First-principles data

| Crystal | Symmetry | System | Functional | Result |
|---|---|---|---|---|
| Sb4As3I3 | C2/m, #12 | (001) biaxial strain, ε = +2% | PBE+D3(BJ) | longest distance from Sb to its first shell of neighbours 3.670 Å; strain normal to the (001) plane -2.325 % |
| Au2PbPSb | Amm2, #38 | +3.6% axial strain in the [010] direction | PBEsol | longest distance from Sb to its first shell of neighbours 2.567 Å; mean transverse strain -0.475 % |
| potassium metaantimonate | Pnma, #62 | (100) biaxial strain, ε = -1.2% | PBEsol | longest distance from Sb to its first shell of neighbours 1.989 Å; strain normal to the (100) plane 0.623 % |
| In2Al2AsSb3 | Imm2, #44 | at 1 GPa | r2SCAN | longest distance from Sb to its first shell of neighbours 3.037 Å; change in volume -1.930 % |
| beta-antimony trioxide | - | (001) biaxial strain, ε = +4.5% | PBEsol | longest distance from Sb to its first shell of neighbours 2.064 Å; strain normal to the (001) plane -0.350 % |
| indium gallium aluminum antimonide In2GaAlSb4 | Pmm2, #25 | +2% axial strain in the [010] direction | LDA | longest distance from Sb to its first shell of neighbours 2.792 Å; mean transverse strain -0.546 % |
| B6AlSb7 | Cm | +2.4% uniaxial strain along [100] | PBE | longest distance from Sb to its first shell of neighbours 2.621 Å; mean transverse strain -0.526 % |
| ordered Ga0.4Al0.6Sb | Cm, #8 | (001) biaxial strain, ε = -1.5% | PBE | longest distance from Sb to its first shell of neighbours 2.692 Å; strain normal to the (001) plane 1.125 % |
| SbGaS2Te | Imm2, #44 | at 1 GPa | r2SCAN | longest distance from Sb to its first shell of neighbours 2.835 Å; change in volume -4.812 % |
| ordered AlAs0.5Sb0.5 | Cm, #8 | (100) biaxial strain, ε = +1.6% | PBEsol | longest distance from Sb to its first shell of neighbours 2.683 Å; strain normal to the (100) plane -0.861 % |
| niobium diantimonide | C2/m, #12 | (010) biaxial strain, ε = -1.2% | r2SCAN | longest distance from Sb to its first shell of neighbours 3.037 Å; strain normal to the (010) plane 0.917 % |
| nisbite (nickel diantimonide) | - | (010) biaxial strain, ε = +1.6% | r2SCAN | longest distance from Sb to its first shell of neighbours 2.905 Å; strain normal to the (010) plane -0.763 % |